First-principles data

Q: What does PBEsol + Kubo-Greenwood give for randomly placed Al atoms on Zr sites in Al3Zr (I4/mmm) (D023 structure, 2.9 per 100 lattice sites, or 12% of the Zr sites, atoms at rest, averaged over directions) (remark: not checked against measurements)?
A: The residual resistivity is 94.3 μΩ cm and the residual resistivity per defect concentration is 33 μΩ cm per % of sites.